First-principles data

Sr6SnS8 (Fm-3m), on the lattice of Ca6SnS8
functional: r2SCAN
remark: without LO-TO splitting
highest-frequency Γ mode without LO–TO splitting: 316 cm-1

PbTi2O5 (Pmmn), at 1.5 GPa
functional: PBEsol
remark: without LO-TO splitting
highest-frequency Γ mode without LO–TO splitting: 850 cm-1

Ag6AsPS8 (Pm), -2.4% uniaxial strain along [100]
functional: r2SCAN
remark: without LO-TO splitting
highest-frequency Γ mode without LO–TO splitting: 516 cm-1

Pt₃Sn₂S₂ (R3̄m, No. 166)
functional: PET-OMat-S (machine-learned potential)
remark: without LO-TO splitting
highest-frequency Γ mode without LO–TO splitting: 379 cm-1